Calculated properties

monoclinic barium monoferrite [Cc, #9] by r2SCAN+U -> net magnetic moment μ 0.0 μ_B/atom
orthorhombic Hf₂Ni₂Os₃Ti₃ [Immm, #71] by r2SCAN -> net magnetic moment μ 0.0 μ_B/atom